First-principles data

formula	system	functional	remark	charge state of the defect when the electrode sets the Fermi level [e]	Bader electrons gained by the electrode from the defect	net Bader charge of the Al atom [e]
Al_Hf in the TiN(001)–m-HfO2(010)–TiN(001) capacitor stack with 3.7 surplus O per nm²	7-fold O-coordinated site in m-HfO2, 8.4 Å from the electrode's outermost plane at interface 1, 9.4×10¹³ cm⁻²	LAK	one site in one model	-1	-0.48	2.60